{"formula": "ordered Si0.5Sn0.5", "sg": "P-3m1, trigonal", "xc": "DFT (PBE)", "density of states within about 0.2 eV of the Fermi energy [states/eV per atom]": 0.253, "G_Hill [GPa]": 22.38, "Hill Young's modulus EH [GPa]": 58.07, "elastic constant C11 [GPa]": 69.71, "elastic constant C12 [GPa]": 36.06, "elastic constant C13 [GPa]": 28.45}
{"formula": "Au1 B3 O6", "sg": "C2, monoclinic", "xc": "DFT (r2SCAN)", "density of states within about 0.2 eV of the Fermi energy [states/eV per atom]": 0.152}
{"formula": "titanium vanadium germanide (TiVGe4)", "sg": "F222, orthorhombic", "xc": "RPBE", "density of states within about 0.2 eV of the Fermi energy [states/eV per atom]": 0.420}
{"formula": "Hf2MoN3", "sg": "P-3m1", "xc": "DFT (PBE)", "density of states within about 0.2 eV of the Fermi energy [states/eV per atom]": 0.454}